Computed values

[optB88-vdW//rev-vdW-DF2] the reaction 5 MoCl4(g) + 29/3 SiH3CH3(g) → Mo5Si3(s) + 20/3 SiHCl3(g) + 67/6 H2(g) + 29/3 CH3(g) (remark: this method missed its lab check, putting depositions too far uphill): E_elec(products) − E_elec(reactants) = 5.33 eV, reaction free energy at 200 °C with each gas at 1 bar = -2.76 eV, reaction free energy at 300 °C with each gas at 1 bar = -4.17 eV, reaction free energy at 400 °C with each gas at 1 bar = -5.60 eV